DFT results

r²SCAN+U gives Zn2Co3O8 (P63mc, no. 186) a maximum on-site magnetic moment of 0.82 Bohr magnetons, a magnetization of 0.00 T and a lowest energy among non-FM spin configurations, referenced to FM of -1 meV per magnetic atom. HSE06 gives K2UO4 (I4/mmm) a theoretical E_gap of 4.0 eV.